| Crystal | Symmetry | Case | Theory | Remark | Result |
|---|---|---|---|---|---|
| Au2Bi3(0001) | P6_3/mmc | 13.3 Å thin film | MACE-MPA-0 (machine-learned potential) | - | specific surface energy 0.29 J/m² |
| Pt2PdCu3 | P4/mmm | - | MACE-MPA-0 (machine-learned potential) | without LO-TO splitting | highest optical phonon frequency at Γ 207 1/cm |
| SrZn2F6(11-20) | P-31m | 5.3 Å thin film | r2SCAN+D3(BJ)-ATM | - | specific surface energy 0.60 J/m² |
| VPtSSe3 | Cm | - | rVV10 | - | average volume per atom 21.1 Å^3/atom |
| GaSF | Pnnm | antimony dopant on a sulfur site (SbS), 1 out of 8 | vdW-DF2 | doubtful: the moment doesn't fit the electron count, so bands are partly filled on this k-mesh | cell spin magnetic moment 0.771 μ_B; maximum spin magnetic moment on a single atom 0.248 μ_B |
| Ag2MnSnS4 | I-4 | - | r2SCAN+rVV10 | - | maximum spin magnetic moment on a single atom 4.287 μ_B |
| YHfSb | P4/nmm | (100) surface, 8.5 Å film | optB86b-vdW | - | work function 3.86 eV |
| Hf2ZrSe4Te2 | Cm | 2D slab, layer count 2 | HSE06+D3 | - | CBM depth below vacuum 4.85 eV |
| VTc(1 1 0) | Pm-3m | 4.2 Å thin film | HSE06 | - | near-Fermi-level density of states (DOS, window half-width ≈ 0.2 eV) 0.588 states/eV per atom |
| MnFeAl2 | - | (110) film, about 8 Å thick | HSE06 | - | theoretical VBM–CBM gap 0.00 eV |
| Mg6VFeO8 | P4/mmm | neutral vanadium-on-magnesium antisite defect (site 3 of 3), 32-site supercell | r²SCAN | - | cell spin magnetic moment 16.55 μ_B; maximum spin magnetic moment on a single atom 3.463 μ_B |
| Mg2Cd4Se5Te | P1 | phosphorus dopant on a selenium site (PSe) (site 5 of 5), 1 out of 20 | r2SCAN+D3(BJ)-ATM | doubtful: it includes the strain energy of another functional's geometry | substitution energy E_sub 2.61 eV |
| Nb2Pt | P4/nmm | - | MACE-MPA-0 (machine-learned potential) | - | bulk modulus B 205 GPa |
| Cs2N3Br(1 0 0) | P4/mbm | 9.4 Å thin film | PBEsol | - | CBM depth below vacuum 1.12 eV |
| CsNa2F3 | Immm | - | HSE06 | - | cell parameter a 3.968 angstrom; lattice parameter b 4.579 angstrom; unit cell dimension c 11.73 angstrom; ρ 3.676 g cm⁻³; average distance from each atom to its closest neighbor 2.384 angstrom; closest atom–atom distance 2.245 angstrom |
| Cd4Hg2Se5Te | P3m1 | neutral Te vacancy, 48-atom cell, from the pure elements | MACE-MPA-0+D3(BJ) (machine-learned potential) | - | defect formation energy 2.07 eV |